Simulation summary

[r2SCAN+rVV10] a rearranged form of amorphous HfO2 with F, after replacing 0.8 O per nm² by 2 F each, 1.20 nm² cell (remark: one patch of a glass that a learned potential made): surface-modification-induced change in vacuum level relative to the electrostatic potential at the slab center = -0.26 eV